Computed values

Q: What does HSE06 give for a strontium atom occupying a gallium lattice site (SrGa) in gallium nitride (ground-state structure at each charge state q) (remark: not checked against measurements)?
A: The change in defect formation energy at -1.5% volumetric strain under hydrostatic deformation, charge state +1, Fermi level at the VBM is 304 meV, the change in defect formation energy at +1.5% volumetric strain under hydrostatic deformation, charge state +1, Fermi level at the VBM is -299 meV, the strain-induced shift in formation energy under -2% in-plane biaxial strain on (001), q = +1, E_F = E_VBM is 695 meV, the strain-induced shift in formation energy under +2% in-plane biaxial strain on (001), q = +1, E_F = E_VBM is -583 meV, the formation energy at -1% strain under [100] uniaxial stress relative to the unstrained crystal, charge state +1, energetically most favourable orientation, Fermi level at the valence band maximum is 152 meV and the formation energy at +1% strain under [100] uniaxial stress relative to the unstrained crystal, charge state +1, energetically most favourable orientation, Fermi level at the valence band maximum is -91 meV.